First-principles data

AlSc2N3 (I4/mmm), P = 1.5 GPa by PET-MAD-S 1.6+D3(BJ) (machine-learned potential) => volume 10.2 Å³/atom
PtTe5 (P2/m) by HSEsol => volume 28.4 Å³/atom
Al3Ru2Ti (P4/mmm) by DFT (PBEsol) => volume 14.1 Å³/atom
In2S (Cmcm) by r2SCAN+SOC => volume 24.6 Å³/atom
Al3GaGd (I4mm) by r2SCAN meta-GGA => volume 19.5 Å³/atom
Ge5SSeTe3 (Cm) by HSE06 hybrid DFT => volume 25.5 Å³/atom
Sc2InAl3N6 (P3m1) by r2SCAN meta-GGA => volume 10.0 Å³/atom
TaBe2 (P6/mmm) by LAK => volume 11.6 Å³/atom
ZrTlLiF6 (P312), -3% biaxial strain parallel to (0001) by BEEF-vdW => volume 17.9 Å³/atom
Al2PAs (P3m1), ε_[0001] = +3%, uniaxial by r2SCAN meta-GGA => volume 22.1 Å³/atom
RuY (Pm-3m) by HSE06 hybrid DFT => volume 19.4 Å³/atom
AlYLaIn (F-43m) by PET-MAD-S 1.6 (machine-learned potential) => volume 27.4 Å³/atom